GGA-PBEsol run on NbHfO₄ (No. 109) finished: shear modulus = 87 GPa, Young's modulus = 232 GPa
r²SCAN run on CoB (No. 63) finished: shear modulus = 163 GPa, Young's modulus = 414 GPa
r2SCAN+rVV10 run on Ir₂Si₃Te₃ (No. 148) finished: shear modulus = 78 GPa, Young's modulus = 192 GPa
r2SCAN+rVV10 run on BeLi₂GeO₄ (No. 20) finished: shear modulus = 58 GPa, Young's modulus = 147 GPa
r²SCAN run on Mn4Ir3Ga (Pmmm) finished: shear modulus = 84 GPa, Young's modulus = 217 GPa
r²SCAN run on Al₃Ga₄Mn₉ (No. 123) finished: shear modulus = 68 GPa, Young's modulus = 156 GPa
r2SCAN+rVV10 run on CsAgMoS4 (I-4) finished: shear modulus = 11 GPa, Young's modulus = 28 GPa
r²SCAN run on Cs2AgI (Fm-3m) finished: shear modulus = 7 GPa, Young's modulus = 16 GPa
r2SCAN+rVV10 run on Ca₃Li₅RbB₂₁F₆ (No. 123) finished: shear modulus = 63 GPa, Young's modulus = 156 GPa
r2SCAN+U run on MnNiCs₂O₄ (No. 3) finished: shear modulus = 21 GPa, Young's modulus = 57 GPa
r²SCAN run on Rh₈La₃Li (No. 160) finished: shear modulus = 39 GPa, Young's modulus = 108 GPa
GGA-PBEsol run on Au₄CuPd₂Ni (No. 123) finished: shear modulus = 41 GPa, Young's modulus = 115 GPa
r²SCAN run on SnTaRh₂ (No. 139) finished: shear modulus = 68.1 GPa, Young's modulus = 185 GPa
r²SCAN run on WMnN₂ (No. 194) finished: shear modulus = 137 GPa, Young's modulus = 353 GPa
r²SCAN run on TiMn₂Ge (No. 225) finished: shear modulus = 52 GPa, Young's modulus = 133 GPa
r²SCAN run on BiCrTb₃Nd₃Te (No. 174) finished: shear modulus = 30 GPa, Young's modulus = 76 GPa
r²SCAN run on Ti₂Y₂O₇ (No. 12) finished: shear modulus = 38 GPa, Young's modulus = 104 GPa
DFT-LDA run on Nb₄C₃N (No. 166) finished: shear modulus = 197 GPa, Young's modulus = 494 GPa
r2SCAN+rVV10 run on In₂Se₃ (No. 164) finished: shear modulus = 18 GPa, Young's modulus = 47 GPa
r²SCAN run on W₂Ti₂C₃ (No. 166) finished: shear modulus = 163.5 GPa, Young's modulus = 415 GPa
r²SCAN run on MnRhIr (P4/mmm) finished: shear modulus = 138 GPa, Young's modulus = 346 GPa
r²SCAN run on ZnRu₁₆V₈Ge₇ (No. 225) finished: shear modulus = 123 GPa, Young's modulus = 319 GPa
r²SCAN run on Mn₄SiB (No. 156) finished: shear modulus = 46 GPa, Young's modulus = 122 GPa
r²SCAN run on PtRh₃Co₁₂ (No. 229) finished: shear modulus = 100 GPa, Young's modulus = 260 GPa
r2SCAN+U run on InFeCdO₄ (No. 74) finished: shear modulus = 50 GPa, Young's modulus = 136 GPa
r2SCAN+rVV10 run on B₄CN₄ (No. 167) finished: shear modulus = 99 GPa, Young's modulus = 242 GPa
r2SCAN+rVV10 run on Sc₂Se₃O₉ (No. 160) finished: shear modulus = 14 GPa, Young's modulus = 38 GPa
r2SCAN+rVV10 run on Cd₃Cu₇Ni₅Sc₃ (No. 156) finished: shear modulus = 67 GPa, Young's modulus = 173 GPa
r²SCAN run on IrYS₃ (No. 62) finished: shear modulus = 60 GPa, Young's modulus = 153 GPa
r²SCAN run on Ti4BN2 (Cmcm) finished: shear modulus = 147.3 GPa, Young's modulus = 365 GPa
r2SCAN+rVV10 run on Be₂N₃O₉F (No. 5) finished: shear modulus = 6 GPa, Young's modulus = 17 GPa
r²SCAN run on Nb₂Li₅O₈ (No. 1) finished: shear modulus = 36 GPa, Young's modulus = 92 GPa